Simulation summary

DFT (PBEsol) gives high quartz (O2Si) (-1.5% [1-100] uniaxial strain) an energy relative to the unstrained cell of 1.283 meV/atom and a uniaxial stress, positive in tension of -1.795 GPa.
PET-OMat-S (machine-learned potential) gives cubic BaO3Ti (Pm-3m) (under biaxial strain of -2% in the (001) plane) an energy relative to the unstrained cell of 10.62 meV/atom and a mean in-plane stress, positive in tension of -6.748 GPa.
PET-OMat-S (machine-learned potential) gives Mg6Zn2CN (P4/mmm) (-0.8% biaxial strain in the (100) plane) an energy relative to the unstrained cell of 0.923 meV/atom and a mean in-plane stress, positive in tension of -1.153 GPa.
PET-OMAD-S+D3(BJ) (machine-learned potential) predicts that rhombohedral ordered Sc0.6In0.4N (R-3m) (-1% [0001] uniaxial strain) has an energy relative to the unstrained cell of 1.217 meV/atom and a uniaxial stress, positive in tension of -3.354 GPa.
DFT-LDA gives orthorhombic O9ReW2 (Cmmm) (+0.75% [100] uniaxial strain) an energy relative to the unstrained cell of 0.515 meV/atom and a uniaxial stress, positive in tension of 1.702 GPa.
DFT (PBE) predicts that monoclinic CoPd3Si4 (Pm) (under biaxial strain of +2.4% in the (001) plane) (remark: doubtful: it includes the strain energy of another functional's geometry) has an energy relative to the unstrained cell of 0.255 meV/atom.
GFN1-xTB (tight binding) predicts that rhombohedral ordered CoGe0.25Si0.75 (R3) (under biaxial strain of -0.75% in the (0001) plane) has an energy relative to the unstrained cell of 1.032 meV/atom and a mean in-plane stress, positive in tension of -1.966 GPa.
DFT (r2SCAN) gives tetragonal ordered Zn2Ge0.5Si0.5O4 (I-4) (+2% [110] uniaxial strain) an energy relative to the unstrained cell of 1.699 meV/atom and a uniaxial stress, positive in tension of 2.374 GPa.
rigid-ion Morse (force field) predicts that monoclinic ordered Ge0.25Si0.75O2 (C2) (+0.8% [010] uniaxial strain) has an energy relative to the unstrained cell of 0.114 meV/atom and a uniaxial stress, positive in tension of 0.312 GPa.
DFT (PBE) gives Cs2RbBiF6 (Fm-3m) (+0.8% biaxial strain in the (001) plane) an energy relative to the unstrained cell of 0.643 meV/atom and a mean in-plane stress, positive in tension of 0.474 GPa.
DFT (PBE) predicts that Sn5SSeTe3 (I4mm) (+3% biaxial strain in the (110) plane) has an energy relative to the unstrained cell of 12.95 meV/atom and a mean in-plane stress, positive in tension of 2.033 GPa.
DFT (PBEsol) predicts that monoclinic GeO6Si2 (C2) (under uniaxial strain of +2.4% in the [001] direction, other dimensions fixed) has an energy relative to the unstrained cell of 2.096 meV/atom and a uniaxial stress, positive in tension of 2.241 GPa.
MACE-MPA-0 (machine-learned potential) gives rock-salt AgF (under biaxial strain of -0.5% in the (110) plane) an energy relative to the unstrained cell of -0.001 meV/atom and a mean in-plane stress, positive in tension of 0.002 GPa.
PET-MAD-S 1.6 (machine-learned potential) gives trigonal Al2As2GaP (P3m1) (under biaxial strain of -3.6% in the (0001) plane) an energy relative to the unstrained cell of 31.40 meV/atom and a mean in-plane stress, positive in tension of -6.717 GPa.
MACE-MPA-0 (machine-learned potential) predicts that hexagonal Fe6Ge6Zr (P6/mmm) (under biaxial strain of +1.2% in the (11-20) plane) has an energy relative to the unstrained cell of 3.473 meV/atom and a mean in-plane stress, positive in tension of 3.278 GPa.
PET-OMat-S (machine-learned potential) gives orthorhombic MgN2Si (Pna21) (under biaxial strain of +1.6% in the (001) plane) an energy relative to the unstrained cell of 6.525 meV/atom and a mean in-plane stress, positive in tension of 5.869 GPa.
PET-OMAD-S (machine-learned potential) predicts that cubic ordered CdS0.75Se0.25 (P-43m) (-1% [110] uniaxial strain) has an energy relative to the unstrained cell of 0.360 meV/atom and a uniaxial stress, positive in tension of -0.451 GPa.
DFT (PBEsol) gives orthorhombic MoO9W2 (Cmmm) (under biaxial strain of +3.6% in the (001) plane) (remark: doubtful) an energy relative to the unstrained cell of 50.70 meV/atom.
PET-OMat-S (machine-learned potential) gives WN (P63/mmc) (-4.5% biaxial strain in the (0001) plane, other dimensions held) an energy relative to the unstrained cell of 130.2 meV/atom and a mean in-plane stress, positive in tension of -50.11 GPa.
DFT-LDA gives SnGeSe2 (Pmc21) (-3% uniaxial strain along [100]) an energy relative to the unstrained cell of 4.412 meV/atom and a uniaxial stress, positive in tension of -1.986 GPa.
TPSS predicts that InAlSb2 (P-4m2) (-1.5% biaxial strain in the (001) plane) has an energy relative to the unstrained cell of 3.452 meV/atom and a mean in-plane stress, positive in tension of -1.071 GPa.
DFT (PBEsol) gives Rb2K3Cl5 (C2/m) (+2% biaxial strain in the (001) plane) an energy relative to the unstrained cell of 1.434 meV/atom and a mean in-plane stress, positive in tension of 0.658 GPa.
MACE-MPA-0 (machine-learned potential) predicts that cubic SrZn13 (Fm-3c) (under biaxial strain of -2% in the (001) plane) has an energy relative to the unstrained cell of 5.850 meV/atom and a mean in-plane stress, positive in tension of -2.960 GPa.
PET-OMat-S (machine-learned potential) predicts that Ni3AgCu2Sn2 (Pmm2) (+1.2% biaxial strain in the (001) plane) has an energy relative to the unstrained cell of 1.745 meV/atom and a mean in-plane stress, positive in tension of 1.598 GPa.
DFT (PBE) predicts that trigonal CaMg2Sb2 (P-3m1) (under biaxial strain of +2.4% in the (10-10) plane, other dimensions fixed) has an energy relative to the unstrained cell of 8.992 meV/atom and a mean in-plane stress, positive in tension of 1.997 GPa.
DFT (PBEsol) gives monoclinic ordered ZnGa0.5Al1.5O4 (Cm) (under biaxial strain of +2.4% in the (100) plane) an energy relative to the unstrained cell of 12.89 meV/atom and a mean in-plane stress, positive in tension of 8.460 GPa.
DFT (PBEsol) predicts that orthorhombic ordered Mg0.25Zn0.25Cd0.5O (Cmc21) (under biaxial strain of -2.4% in the (010) plane) has an energy relative to the unstrained cell of 6.045 meV/atom and a mean in-plane stress, positive in tension of -2.730 GPa.
PET-OMat-S (machine-learned potential) gives tetragonal ordered InSb0.6As0.4 (I-4m2) (under biaxial strain of -1.5% in the (001) plane) an energy relative to the unstrained cell of 2.794 meV/atom and a mean in-plane stress, positive in tension of -0.877 GPa.
AM05 gives MgCdSSe (P3m1) (-2.4% biaxial strain in the (10-10) plane) an energy relative to the unstrained cell of 6.483 meV/atom and a mean in-plane stress, positive in tension of -1.626 GPa.
MEAM (force field) predicts that monoclinic CoFeMnNi (P2/m) (under biaxial strain of -1.5% in the (001) plane) has an energy relative to the unstrained cell of 5.678 meV/atom and a mean in-plane stress, positive in tension of -5.483 GPa.
SevenNet-0 (machine-learned potential) predicts that monoclinic GeNbSi3Ti (C2) (+1% [100] uniaxial strain) has an energy relative to the unstrained cell of 0.653 meV/atom and a uniaxial stress, positive in tension of 1.373 GPa.
DFT (PBEsol) predicts that orthorhombic ordered PbZr0.5Ti0.5O3 (Pmm2) (under biaxial strain of +2.25% in the (010) plane, other dimensions fixed) has an energy relative to the unstrained cell of 9.697 meV/atom and a mean in-plane stress, positive in tension of 4.712 GPa.